DFT results

Pb4S2SeTe [R3m], R3m-type order, 20% pairs of dissimilar atoms by r2SCAN -> E − E(R-3m order, 40% unlike pairs) 0.119 meV atom⁻¹
In2SnSe4 [R3m], R3m-type order, 10% pairs of dissimilar atoms by PET-MAD-S 1.6 (machine-learned potential) (remark: doubtful: it includes the strain energy of another functional's geometry) -> E − E(R-3m order, 40% unlike pairs) 18.44 meV atom⁻¹